DFT results

- Si: silicon with 1 F, 1 Sb and 1 Si added, structure 49f7c3: PBEsol energy change from the start 0.53 eV